crystal; space group; system; method; remark; result
cubic Nb-Ru-Al compound NbRu2Al; No. 225; neutral niobium-on-ruthenium antisite (Nb_Ru), supercell size: 32 atoms; optB88-vdW; -; density of states N(E) averaged over approximately E_F ± 0.4 eV 0.358 states/eV per atom
YB2C2; C2/m; -; PBE; -; density of states N(E) averaged over approximately E_F ± 0.4 eV 0.173 states/eV per atom
trigonal Ba3CaRu2O9 (barium calcium ruthenium oxide); No. 164; neutral barium monovacancy (V_Ba) (site 1 of 2), supercell size: 30 atoms; r²SCAN; doubtful; density of states N(E) averaged over approximately E_F ± 0.4 eV 0.555 states/eV per atom
orthorhombic Ru-Rh compound Ru11Rh; No. 38; neutral ruthenium monovacancy (V_Ru) (site 7 of 8), supercell size: 36 atoms; PBEsol; -; density of states N(E) averaged over approximately E_F ± 0.4 eV 0.875 states/eV per atom
orthorhombic Co2NiRuSi8 (cobalt nickel ruthenium silicide); No. 69; -; PBE; -; density of states N(E) averaged over approximately E_F ± 0.4 eV 0.351 states/eV per atom
ScCdSn; P-62m; -; r²SCAN; -; density of states N(E) averaged over approximately E_F ± 0.4 eV 0.732 states/eV per atom
A15 Ti3Au; -; copper atom occupying a gold lattice site (Cu_Au), on 1 of 8 sublattice sites; r²SCAN; -; density of states N(E) averaged over approximately E_F ± 0.4 eV 1.024 states/eV per atom
trigonal NbSi3C4; No. 156; neutral carbon monovacancy (V_C) (site 1 of 4), supercell size: 32 atoms; PBEsol; -; density of states N(E) averaged over approximately E_F ± 0.4 eV 0.304 states/eV per atom
delta-titanium nitride; -; phosphorus atom occupying a nitrogen lattice site (P_N), on 1 of 16 sublattice sites; r²SCAN; -; density of states N(E) averaged over approximately E_F ± 0.4 eV 0.415 states/eV per atom
orthorhombic ordered Ta0.4Nb0.6N; No. 38; -; vdW-DF-C09; -; density of states N(E) averaged over approximately E_F ± 0.4 eV 0.100 states/eV per atom
trigonal ordered TiSe1.5Te0.5; No. 156; -; rev-vdW-DF2; -; density of states N(E) averaged over approximately E_F ± 0.4 eV 0.623 states/eV per atom
VGe3; Pm-3n; neutral Ge vacancy, 32-atom cell; PBEsol; -; "density of states N(E) averaged over approximately E_F ± 0.4 eV 0.677 states/eV per atom; near-E_F spin polarization -0.05 %; total spin magnetic moment of the cell 11.89 Bohr magnetons; largest on-site spin moment 1.352 Bohr magnetons"
hexagonal tantalum carbide (TaC); No. 186; -; PBE; -; density of states N(E) averaged over approximately E_F ± 0.4 eV 0.352 states/eV per atom
tetragonal ordered Hf0.5Ti0.5N; No. 123; zirconium atom occupying a hafnium lattice site (Zr_Hf), dopant: Zr, 25%; PBE; -; density of states N(E) averaged over approximately E_F ± 0.4 eV 0.419 states/eV per atom
rhombohedral Al2NP; No. 166; carbon atom occupying a nitrogen lattice site (C_N), on 1 of 7 sublattice sites; PBE+D3; -; density of states N(E) averaged over approximately E_F ± 0.4 eV 0.170 states/eV per atom
orthorhombic CoNi3Si8 (cobalt nickel silicide); No. 47; neutral silicon monovacancy (V_Si) (next to 4 Ni), supercell size: 24 atoms; LDA; -; density of states N(E) averaged over approximately E_F ± 0.4 eV 0.263 states/eV per atom
SnGeSe4; P2/m; neutral Ge-on-Sn antisite, under +1.5% of biaxial strain in the (100) plane ({0001} on the underlying hexagonal axes), 24-atom cell; LDA; -; density of states N(E) averaged over approximately E_F ± 0.4 eV 0.337 states/eV per atom
trigonal Ga4B2P5Sb; No. 156; zinc atom occupying a gallium lattice site (Zn_Ga) (site 2 of 4), on 1 of 16 sublattice sites; r²SCAN; -; density of states N(E) averaged over approximately E_F ± 0.4 eV 0.059 states/eV per atom
tetragonal Pd-In compound PdIn; No. 123; mercury atom occupying an indium lattice site (Hg_In), biaxial ε_∥ = +1% on (001), 25% Hg; r²SCAN; -; density of states N(E) averaged over approximately E_F ± 0.4 eV 0.383 states/eV per atom
rhombohedral Ga7AsSb6; No. 160; selenium atom occupying an antimony lattice site (Se_Sb) (site 2 of 6), dopant: Se, 16.7%; LDA; -; density of states N(E) averaged over approximately E_F ± 0.4 eV 0.151 states/eV per atom
orthorhombic ordered Sn0.25Ge0.75; No. 42; neutral tin monovacancy (V_Sn), supercell size: 32 atoms; PW91; -; density of states N(E) averaged over approximately E_F ± 0.4 eV 0.237 states/eV per atom
orthorhombic Ti-Nb-Co-Al compound Ti2NbCo8Al; No. 25; neutral niobium-on-titanium antisite (Nb_Ti) (next to 12 Co, 2 Nb and 2 Ti), supercell size: 24 atoms; r²SCAN; doubtful; "density of states N(E) averaged over approximately E_F ± 0.4 eV 0.988 states/eV per atom; near-E_F spin polarization -22.32 %; total spin magnetic moment of the cell 18.33 Bohr magnetons; largest on-site spin moment 1.429 Bohr magnetons"
hexagonal ordered Ta0.5Nb0.5N; No. 174; tungsten atom occupying a tantalum lattice site (W_Ta) (3-fold site), dopant: W, 16.7%; PBEsol; -; density of states N(E) averaged over approximately E_F ± 0.4 eV 0.192 states/eV per atom
trigonal ZrMoSe2Te2; No. 156; -; rev-vdW-DF2; -; density of states N(E) averaged over approximately E_F ± 0.4 eV 0.453 states/eV per atom
rhombohedral Ni-Au-Cu-Sn compound Ni4AuCuSn2; No. 166; lithium atom occupying a nickel lattice site (Li_Ni) (next to 3 Au, 1 Cu, 6 Ni and 4 Sn), on 1 of 16 sublattice sites; r²SCAN; -; density of states N(E) averaged over approximately E_F ± 0.4 eV 0.477 states/eV per atom
monoclinic Ti-Co-Al compound Ti3Co4Al5; No. 6; -; AM05; -; density of states N(E) averaged over approximately E_F ± 0.4 eV 0.753 states/eV per atom
monoclinic Y-Hf-Zr-Ti compound YHfZrTi; No. 8; -; AM05; -; "density of states N(E) averaged over approximately E_F ± 0.4 eV 1.190 states/eV per atom; energy of mixing ΔE_mix (reference states: YHfZr2 and YHfTi2, both in space group Pmm2) -1.119 meV per atom"
β-diniobium nitride; No. 162; tantalum atom occupying a niobium lattice site (Ta_Nb), dopant: Ta, 5.56%; PBEsol; -; density of states N(E) averaged over approximately E_F ± 0.4 eV 0.413 states/eV per atom
trigonal MoReS3Se; No. 156; neutral molybdenum-on-rhenium antisite (Mo_Re), supercell size: 24 atoms; optB88-vdW; doubtful: the cells may differ in a second way, such as a distortion that only some of them made, so their differences needn't come from the stated change; density of states N(E) averaged over approximately E_F ± 0.4 eV 0.220 states/eV per atom
trigonal ScFeGe (scandium iron germanide); No. 157; neutral germanium monovacancy (V_Ge) (next to 3 Fe and 6 Sc), supercell size: 27 atoms; r²SCAN; -; "density of states N(E) averaged over approximately E_F ± 0.4 eV 0.645 states/eV per atom; near-E_F spin polarization -36.51 %; total spin magnetic moment of the cell 22.52 Bohr magnetons; largest on-site spin moment 2.829 Bohr magnetons"
trigonal ordered SnS1.5Te0.5; No. 156; -; LDA; doubtful; density of states N(E) averaged over approximately E_F ± 0.4 eV 0.248 states/eV per atom
cubic Hf4C3N; No. 221; -; r²SCAN; -; density of states N(E) averaged over approximately E_F ± 0.4 eV 0.174 states/eV per atom